Calculated properties

Ca₃N₂Sn₃Sr₄ [Cmmm, #65], (021) slab, outermost layer Sr, subsurface CaN and, on the other side, outermost layer Sr, subsurface Sn
functional: DFT (r2SCAN)
mean surface energy: 0.75 J/m²
mean tensile surface stress averaged over directions: 0.6 N/m

Fe₂Ga₃Ti₃ [P-62m, #189], (11-20) slab, outermost layer 2 Ti, subsurface Ga and, on the other side, outermost layer Ti, subsurface 2 Fe
functional: DFT (r2SCAN)
mean surface energy: 1.74 J/m²
mean tensile surface stress averaged over directions: 1.2 N/m

Y6C2PSe3 [C2/m], (001) surface, ending in P over Y and, on the other side, ending in Y over Se
functional: DFT (r2SCAN)
mean surface energy: 1.68 J/m²
mean tensile surface stress averaged over directions: 1.0 N/m

Ag₂AlGaSe₄ [I-4, #82], (110) slab, outermost layer Se, subsurface AgAl and, on the other side, outermost layer Se, subsurface AgGa
functional: r2SCAN+rVV10
mean surface energy: 0.51 J/m²
mean tensile surface stress averaged over directions: 0.8 N/m

Al₂O₁₅Ti₇ [C2/m, #12], (100) slab, outermost layer O, subsurface O and Al and, on the other side, outermost layer O, subsurface TiO
functional: DFT (r2SCAN)
mean surface energy: 1.12 J/m²
mean tensile surface stress averaged over directions: 0.0 N/m

Al₈Cu₄U [I4/mmm, #139], (101) slab, outermost layer a half-occupied layer of Al, subsurface Al and Cu₂Al₂ and, on the other side, outermost layer a half-occupied layer of Al, subsurface UCu₂Al₂
functional: DFT (r2SCAN)
mean surface energy: 1.40 J/m²
mean tensile surface stress averaged over directions: 1.6 N/m

shandite Co₃In₂S₂, (10-11) slab, outermost layer CoIn, subsurface S and, on the other side, outermost layer S, subsurface Co₂In
functional: DFT (r2SCAN)
mean surface energy: 1.20 J/m²
mean tensile surface stress averaged over directions: 0.5 N/m

S₅Ta₃ [P1, #1], (1-13) slab, outermost layer 2 S (out of 5 S), subsurface 5 Ta and, on the other side, outermost layer 3 S (out of 5 S), subsurface TaS₅, pattern: 2 of 2 that end so
functional: DFT (r2SCAN)
mean surface energy: 1.17 J/m²
mean tensile surface stress averaged over directions: 1.3 N/m